Calculated properties

α-cristobalite SiO₂(101) surface with 4.9 single silanol groups/nm², reaction O-H* + TiCp(NMe2)3 → O-Ti(C5H5)(NMe2)2* + HNMe2 (first ligand exchange), 1.63 nm² cell
functional: rev-vdW-DF2//r2SCAN+rVV10
remark: not checked against measurements; includes a rearrangement after desorption
energy change on desorption of the product molecule (adsorbed → gas): -0.27 eV

hydroxylated wurtzite ZnO(0001) slab with 5.6 bridging OH per square nanometre, etch step *Zn + *OH + HI(g) → *Zn-I + H2O(g) (HI turning OH into H2O), 1.08 nm² cell
functional: HSE06-D3(BJ)//r2SCAN+rVV10
remark: not checked against measurements; a better way to the gas may need less; the polar slab has an unscreened field
energy required to desorb the volatile reaction product: 1.10 eV

amorphous Si2N2O with 1.7 NH2, 3.4 OH and 3.4 NH per nm², etch step (*O)SiF3 + HCl(g) → *OH + SiClF3(g) (HCl breaking the last Si-O back bond; once the site has reacted with 2 HF; the site also has a dative bond to *NH2), at the Si that starts bonded to F at 1.64, F at 1.64, F at 1.67, N at 1.75 and O at 1.77 Å, whose 1.77 Å bond breaks, 1.18 nm² cell
functional: rev-vdW-DF2//r2SCAN+rVV10
remark: not checked against measurements; includes a rearrangement after desorption; its edge-sharing tetrahedra may be unusually reactive; one patch of a glass that a learned potential made; one site of one small amorphous model; the by-product is still bonded; the reference surface relaxed to a lower form; the surface is metastable, as it has a lower form
energy required to desorb the volatile reaction product: -0.19 eV

SH/H-terminated Ge(100)-(2×1), one SH and one H per dimer, with the SH groups all on one side of the row, etch step (*Ge)2(*GeH)Ge(SH) + H2O(g) + H2O(g) → (*Ge)(*GeH)Ge(OH)(SH) + *GeH + H2O(g) (H2O breaking the Ge-Ge back bond, with a second H2O as the proton's relay), at a site where one Ge atom starts bonded to S at 2.26, Ge at 2.45, Ge at 2.46, Ge at 2.50 Å, 1.28 nm² cell
functional: r2SCAN+rVV10
remark: not checked against measurements; a better way to the gas may need less
energy of the desorbed gaseous product relative to its adsorbed state: 0.56 eV